- Mg2ZnC3N6 in C2/m: HSEsol theoretical minimum direct energy gap 4.607 eV
- zinc-blende GaAs in F-43m, +4.5% uniaxial strain along [001]: WC (remark: doubtful: the gap is so narrow that the bands may be crossed or inverted) theoretical minimum direct energy gap 0.055 eV [experiment: unstrained GaAs (cubic, F-43m): band gap = 1.35 eV]
- Ba2LaBiO6 in C2/m, -4.5% [010] uniaxial strain: HSE theoretical minimum direct energy gap 3.911 eV, energy relative to the unstrained structure 15.34 meV/atom, σ (uniaxial, tension positive) -6.502 GPa [experiment: unstrained Ba2LaBiO6 (monoclinic double perovskite, C2/m): optical gap = 1.77 eV (powder, diffuse reflectance)]
- AlPS4 in I-4: r2SCAN+D3(BJ) theoretical minimum direct energy gap 3.030 eV
- SrZrSi2O7 in C2, +1% (001) biaxial strain: GGA-PBEsol theoretical minimum direct energy gap 4.698 eV
- GaN, +2% (10-10) biaxial strain: PBEsol+D3 theoretical minimum direct energy gap 1.619 eV [experiment: unstrained GaN (2H, P63mc): band gap = 3.39 eV (direct)]
- GaAl3P2Sb2 in P-4m2: SCAN theoretical minimum direct energy gap 1.088 eV
- BaAg2GeS4 in I222: HSE theoretical minimum direct energy gap 1.824 eV
- B-type Sc2O3, +0.75% [001] uniaxial strain: GGA-PBEsol theoretical minimum direct energy gap 3.779 eV [experiment: unstrained Sc2O3 (Ia-3): band gap = 5.7 eV]
- Al5P4As in I-4m2: GGA-PBEsol theoretical minimum direct energy gap 1.507 eV
- InBiSe in P21/m: LDA theoretical minimum direct energy gap 0.917 eV
- In2AlN3 in P-3m1, +1.6% (0001) biaxial strain: r²SCAN theoretical minimum direct energy gap 1.562 eV